compound  space group  system  method  result
Zn2HgTe3  Imm2, No. 44  -  PET-OMat-S (machine-learned potential)  volume 31.8 Å³/atom
Ag5Al3  C2, No. 5  -  DFT (LDA)  mean Ag-site bond distance (CN = 12) 2.814 Å
Li2SrTaNbSe7  Cmmm, No. 65  -  MACE-MPA-0 (machine-learned potential)  ΔHf -0.91 eV per atom
ScInN2  R-3m, No. 166  -2.25% uniaxial deformation along [0001]  DFT-PBEsol  strain averaged over the two transverse directions 0.490 %
H2FeO2  -  sheet, -0.5% biaxial strain in its plane  r²SCAN+rVV10  max. atomic spin moment ms 3.671 Bohr magnetons
GeBiSbSe4  I-4m2  -  DFT-PBE  min. optical phonon freq. at Γ (imag. as negative) -116.7 cm^-1
Pb3SSeTe  P3m1, No. 156  -  WC  volume 28.9 Å³/atom
BaS2  C2/c, No. 15  +6.75% shear, axes [100] and [010]  DFT-PBE  ⟨dNN⟩ 2.475 Å; shortest Ba–neighbor distance in the first coordination shell 3.156 Å; longest Ba bond length in the first coordination shell 3.295 Å